Crystal & Space group & System & Method & Remark & Result \\
\hline
K2Mg2BiSb2 & P4/nmm & - & r2SCAN & - & calculated density 4.09 g/cm^3; energy relative to the most stable decomposition products 75 meV atom⁻¹; E$_{coh}$ per atom 2.35 eV atom⁻¹; D(E$_F$) 0.42 per eV per atom \\
elpasolite Cs$_2$KAlF$_6$ & - & - & r²SCAN+rVV10 & - & heat of formation -3.52 eV atom⁻¹ \\
RbSnCl3 & P21/c & - & r²SCAN+rVV10 & - & heat of formation -1.69 eV atom⁻¹ \\
rhombohedral InGaO$_3$ & R3m & - & r2SCAN & - & effective mass of electrons 0.23 mₑ \\
Hg2GeTe4 & I-4 & - & r²SCAN+rVV10 & without LO-TO splitting & highest phonon wavenumber at q = 0 (without LO–TO splitting) 233 1/cm \\
tetragonal Sc$_2$CuGa & P4/mmm & - & r2SCAN & - & magnetic moment 0.00 μ_B/atom \\
monoclinic VO$_2$(ClO$_2$) & Cc & - & r2SCAN & - & ε$_∞$ 4.41 \\
tetragonal CdSiN$_2$ & I$\bar{4}$2d & - & a fit to the RPA's screening (on r²SCAN's bands) & - & screening wavenumber 1.44 Å⁻¹ \\
ScAl3C3 & P63/mmc & start: HSE06 & GW (G0W0@HSE06) & - & computed band gap 1.13 eV \\
triclinic Mn$_2$F$_5$ & P$\bar{1}$ & - & r²SCAN+U & - & magnetic moment 0.00 μ_B/atom \\
rhombohedral Ag$_3$HS$_2$ & R$\bar{3}$m & - & r2SCAN & - & heat of formation -0.10 eV atom⁻¹ \\
trigonal Be$_4$P$_2$Te & P3m1 & - & HSE06 & - & volume 15.6 A^3/atom \\
Ag2ZnSnO4 & Pna21 & - & r²SCAN+rVV10 & - & volume 14.5 A^3/atom \\
rhombohedral Ba$_3$Pb$_5$S$_8$ & R3m & - & r²SCAN+rVV10 & - & magnetic moment 0.00 μ_B/atom \\
K3V5O14 & P31m & - & r2SCAN & - & static dielectric constant 17.7 \\
hexagonal PbZrS$_2$ & P6$_3$/mmc & - & r2SCAN & - & computed band gap 0.00 eV \\
KLi3(NO3)4 & R32 & - & r²SCAN, of the electrons alone, at long wavelengths & - & real part of the refractive index 1.547; birefringence δ 0.219 \\
tetragonal thorium tetrachloride & I4$_1$/amd & compare: structure & RPBE against the same structure & - & DFT-RPBE total energy minus that of the lower structure reported for this attempt 4 meV atom⁻¹ \\
ThSi2 & I41/amd & - & PBEsol with the coupling to phonons & - & electronic specific heat coefficient γ 8.42 mJ/(mol K²) \\
rhombohedral tin thiohypodiphosphate & R$\bar{3}$ & - & r²SCAN+rVV10 & or more & heaviest principal electron mass 50 mₑ \\
ScAu2Bi & P4/mmm & - & r2SCAN & - & magnetic moment 0.00 μ_B/atom \\
cubic lithium tetrahydroberyllate & Fd$\bar{3}$m & - & r2SCAN & without LO-TO splitting & highest phonon wavenumber at q = 0 (without LO–TO splitting) 1634 1/cm \\
LuVOs & Imma & - & r2SCAN & - & computed band gap 0.00 eV \\
huntite-type holmium aluminum borate & - & - & r2SCAN & - & hydrostatic charge constant (d$_h$) 0.0 pC/N; largest shear piezoelectric strain constant 12.3 pC/N; maximum thickness-shear electromechanical coupling coefficient k² 10.6 % \\